Simulation summary

| Formula | System | Functional | Mean length of the stretching bonds [Å] |
|---|---|---|---|
| low-cristobalite SiO2(101) (OCH3 coverage: 4.9 nm⁻²) | band of the antisymmetric C-H stretch of CH3 bonded to O (16 modes per cell), lateral cell size 1.6 nm² | rev-vdW-DF2 | 1.102 |